Na$_3$LiAl$_4$O$_8$ (C2), on the lattice of LiCu3Al4O8; DFT-PBEsol; theoretical minimum vertical band gap: 4.094 eV
CaMgZn$_4$As$_4$ (P2/m), -3.6% biaxial strain in the (001) plane; PET-OMAD-S (machine-learned potential) (remark: without LO-TO splitting); highest Γ-point phonon frequency: 253 cm⁻¹
ZnCdPb$_2$O$_4$ (I4mm); r2SCAN+rVV10; orientationally averaged effective hole mass (harmonic average): 0.967 m_e
TaMoS$_4$, ultrathin sheet; DFT-PBE; workfunction: 5.94 eV
YAl$_3$N$_4$ (P3m1); revPBE; theoretical energy gap: 2.46 eV
CsRbCa$_2$I$_6$ (P4/mmm); DFT-PBE; theoretical energy gap: 3.67 eV
YGaO$_3$ (R3c); MACE-MPA-0 (machine-learned potential) (remark: without LO-TO splitting); highest Γ-point phonon frequency: 642 cm⁻¹
ordered W$_{0.375}$Mo$_{0.625}$N (C2/m); PET-OMAD-S (machine-learned potential) (remark: doubtful: the cells may differ in a second way, such as a distortion that only some of them made, so their differences needn't come from the stated change); ΔH$_f$: -0.54 eV per atom
RuCo (R-3m); DFT (r2SCAN); V/N: 12.5 Å3/atom
Ti$_5$Nb$_2$N$_7$ (C2/m), C2/m order with 33% unlike pairs; MS2 (remark: doubtful: it includes the strain energy of another functional's geometry); ΔH$_f$: -1.58 eV per atom
Ga2InBAs4 (Pm), +1.2% biaxial strain in the (001) plane; GFN1-xTB (tight binding); E$_{strain}$: 2.407 meV atom⁻¹; average in-plane stress (tensile positive): 1.508 GPa
MnFe$_2$Ni$_3$ (P2/m); MEAM (force field); V/N: 11.6 Å3/atom
ordered Ge$_{0.25}$Si$_{0.75}$O$_2$ (P2/m), -1% biaxial strain in the (001) plane; GW (G0W0 from PBE); theoretical energy gap: 6.35 eV
CdZnSn$_4$O$_{10}$ (Amm2); optB88-vdW (remark: doubtful: it includes the strain energy of another functional's geometry); ΔH$_f$: -1.72 eV per atom
TiVSi$_2$ (Immm), +3% uniaxial strain along [001]; vdW-DF-cx; electronic DOS in a window of about ±0.2 eV centered on the Fermi energy: 0.634 states/eV per atom; average band velocity magnitude at E$_F$: 4.094 10⁵ m/s
lime (calcium oxide); HSE06@PBE; theoretical energy gap: 5.62 eV; vs measured: band gap = 6.9 eV (rocksalt)
InGaPAs (P-4m2), -3.6% biaxial strain in the (110) plane; DFT-PBEsol; theoretical minimum vertical band gap: 0.445 eV
LiLaMo$_2$O$_8$ (I-4), at 8 GPa; DFT-PBE; V/N: 12.4 Å3/atom
Tl$_2$As$_2$SnS$_6$ (P-3); DFT (r2SCAN); effective mass of electrons: 0.40 m_e
IrMn (P4/mmm), +2.4% biaxial strain in the (001) plane; DFT-PBE; theoretical energy gap: 0.00 eV
MnFeNi$_6$ (P4/mmm); PET-OMat-S (machine-learned potential); elastic modulus C$_{44}$: 133.7 GPa
ZrTi2N3 (P-3m1), -1.5% biaxial strain in the (10-10) plane; PET-OMat-S (machine-learned potential); V/N: 10.3 Å3/atom
orthorhombic NaH$_2$N, +3% uniaxial strain along [001]; DFT-PBEsol; maximum distance from N to its first-shell neighbors: 1.035 Å
CdZnNb$_2$S$_7$ (C2); DFT-PBEsol; mean distance between the niobium site and the 4 closest atoms: 2.331 Å